Simulation summary

Calculations on ZrPbSeS2 in Pm with rev-vdW-DF2 yield a mean distance from S to its 3 nearest neighbours of 2.604 Å and a mean distance from Se to its 3 nearest neighbours of 2.757 Å. Calculations on MoW3S2O6 in Cm with PBE+D3(BJ) yield a mean distance from S to its 3 nearest neighbours of 2.379 Å and a mean distance from O to its 3 nearest neighbours of 2.057 Å.